Simulation summary

According to r2SCAN+rVV10, PaZr2 [Cmcm, orthorhombic] has a net magnetic moment μ of 0.00 μB per atom.